Simulation summary

formula & system & method & remark & result \\
\hline
(V_O + 2H) defect near the interface of Al$_{2}$O$_{3}$ with the GaN(0001) substrate & interface 1 between GaN (Ga face, (0001)) and amorphous Al$_{2}$O$_{3}$, 1.1 Å into the Al$_{2}$O$_{3}$ & HISS & one site in one model; the passivant doesn't stay bonded at the defect; includes a wider rearrangement of the stack; the same calculation in HSE06 missed its lab check & transition level above valence band of GaN (+4/+2) 1.24 eV \\
an N vacancy near the interface of Si3N4 on the polar faces of GaN & 1.2 Å into the amorphous Si3N4 from interface 1, the Ga face, (0001), of GaN against Si3N4 & HSE06 hybrid DFT & one site in one model; this method missed its lab check & transition level above valence band of GaN (+1/0) 2.71 eV; transition level above valence band of GaN (0/-1) 2.89 eV \\
Ga dangling bond (backed by three N) after Cl addition, near the SiO$_{2}$/GaN(1$\bar{1}$00) interface & 0.6 angstroms inside the GaN from interface 1 & r2SCAN meta-GGA & one site in one model; one charge is only metastable; a lower structure may be missing; the same calculation in HSE06 missed its lab check & transition level above valence band of GaN (+1/0) -0.22 eV \\